Simulation summary

Task: estimate the DFT (r2SCAN) result for Rh8Fe [I4/mmm, no. 139].
Answer: calculated band gap 0.00 eV

As measured, unstrained SiO2 (phase not stated) has a band gap of 9.0 eV (indirect).
Q: What does hybrid DFT (HSE06) give for coesite (SiO2) (under biaxial strain of -0.8% in the (010) plane)?
A: The calculated band gap is 7.76 eV.